Computed values

According to DFT-r2SCAN, an O atom (bonded to 2 In and 2 Zn; 3.37 Å from the defect) at an O vacancy (charge +2; the missing O was bonded to 2 In and 1 Zn; nearest metals Zn at 2.0 Å, In at 2.1 Å, In at 2.3 Å, Zn at 2.7 Å and Zn at 3.1 Å) in am-InGaZnO4 (remark: not checked against measurements; a learned potential made the glass; without the cell's charged background, about 0.2 eV higher per unit of positive charge; with the core hole its sign may differ) has an initial-state ΔBE(O 1s) vs. the O mean in the defect-free film of 0.95 eV and an initial-state ΔBE(O 1s) vs. the same atom without the defect of 0.36 eV.